Computed values

Formula  System  Functional  Remark  Result
gas-phase reaction TaCl4(OiPr) → TaHCl4 + Me2CO  -  PBE0-D3(BJ)  a structure keeps a stray imaginary mode  imaginary frequency of the transition state (absolute value) 113 cm^-1; C-H distance of the breaking bond at the TS 2.116 Å; Ta-O distance of the breaking bond at the TS 2.178 Å; Ta···H separation in the TS structure for the nascent bond 1.791 Å
interstitial H in amorphous In-Zn oxide (In:Zn = 1:5)  150-atom sample no. 4  HSE06 (relaxed in HSE06)  a learned potential made the glass; the activation energy is too high, to judge by measurements  long-range migration barrier from the lowest-energy site, charge state +1 1.12 eV
aqueous-phase HF$_2$⁻ attack cleaving the Zr–N linkage of the Zr(OH)$_3$-NH$_2$ cluster representing an oxidized zirconium nitride surface  plus 3 explicit H2O, etchant conc. 1 M, route beginning with attachment of the incoming group to the metal  ωB97M-V/SMD//B3LYP-D4  this method missed its lab check; the metal has fewer neighbors than in many solids, so may react far more easily than its film; the metal may hold too few waters; ωB97M-V's barriers on metals are below measured ones  gas-phase electronic contribution to the activation free energy at 25 °C 22.3 kJ mol⁻¹; contribution of implicit solvation to the free energy of activation at 25 °C 22.9 kJ mol⁻¹; vibrational zero-point term in the activation Gibbs energy at T = 25 °C -1.4 kJ mol⁻¹; thermal enthalpy contribution to the Gibbs free energy of activation at 25 °C -0.6 kJ mol⁻¹; contribution of the entropy of activation to ΔG‡ at 25 °C (−TΔS‡) 1.2 kJ mol⁻¹
Σ25 (430)[001] symmetric tilt grain boundary in diamond-cubic C  -  r2SCAN meta-GGA  from thin grains and few k-points, so it can be tenths of an eV off  E$_{HO}$ − E$_{VBM}$(bulk) 0.05 eV; lowest unoccupied state energy referenced to the bulk conduction-band minimum -0.99 eV
aqueous cleavage of the Al-N bond of [Al(OH)3-NH2]⁻ (a cluster model of AlN in an alkali) by HF with H3O⁺  with 3 extra waters treated explicitly, 1 mol L⁻¹ preassembled etchant, metal first coordinates the incoming group  ωB97M-V/SMD//B3LYP-D4  this method missed its lab check; the metal has fewer neighbors than in many solids, so may react far more easily than its film; the metal may hold too few waters; ωB97M-V's barriers on metals are below measured ones  gas-phase electronic contribution to the activation free energy at 25 °C 8.3 kJ mol⁻¹; contribution of implicit solvation to the free energy of activation at 25 °C 35.8 kJ mol⁻¹; vibrational zero-point term in the activation Gibbs energy at T = 25 °C -11.3 kJ mol⁻¹; thermal enthalpy contribution to the Gibbs free energy of activation at 25 °C 2.0 kJ mol⁻¹; contribution of the entropy of activation to ΔG‡ at 25 °C (−TΔS‡) -6.8 kJ mol⁻¹
W(CO)$_6$/Si(100)-p(2×2), clean surface with buckled dimers  molecularly adsorbed at 0.85 per nm²  rev-vdW-DF2//r2SCAN+rVV10  the same calculation in r2SCAN+rVV10 missed its lab check; at best metastable, as a reacted form is lower in r2SCAN+rVV10  E$_{ad}$ (negative values indicate attraction to the surface) -0.56 eV
wurtzite GaN with substitutional Zn on 12.5% of cations, charge-compensated by N vacancies on 4.17% of the N sublattice  σ = 0, single SQS configuration, Ga$_{42}$Zn$_6$N$_{46}$  HSE06 hybrid DFT  not checked against measurements  c-axis longitudinal acoustic velocity with piezoelectric stiffening 7.72 km s⁻¹
CH$_3$C(CH$_2$)CH$_3$ adsorbed on the (110) facet of Al$_3$Ti with Al as the terminating layer  -  detailed balance with unit sticking on r2SCAN+rVV10//rev-vdW-DF2  the same calculation in rev-vdW-DF2 missed its lab check on binding energies  log10 k$_{des}$ (s⁻¹) at 200 °C 10.5; log10 k$_{des}$ (s⁻¹) at 300 °C 11.3; log10 k$_{des}$ (s⁻¹) at 400 °C 11.9